compound; symmetry; case; theory; remark; smallest-magnitude principal value of the ⁷³Ge hyperfine tensor [MHz]; ⁷³Ge principal hyperfine coupling constant of intermediate magnitude [MHz]; germanium-73 hyperfine interaction along the principal axis of strongest coupling [MHz]
diamond-cubic germanium; Fd3̄m; complex of O at an interstitial site and S at a substitutional site, at the measured lattice, charge +1, spin 1/2, about C1 symmetry, nucleus: Ge with 4 Ge at 2.44 to 2.45 Å, 3.92 Å from the atom with the most spin; HSE06; the isotropic part lacks core polarization; -22.5; -23.3; -27.5